Calculated properties

Compound  Space group  Functional  Result
Mn5VO8  C2/m  r2SCAN+U  on-site magnetic moment m_V 0.09 μB
orthorhombic YGa  Cmcm, orthorhombic  DFT-r2SCAN  on-site magnetic moment m_Y 0.10 μB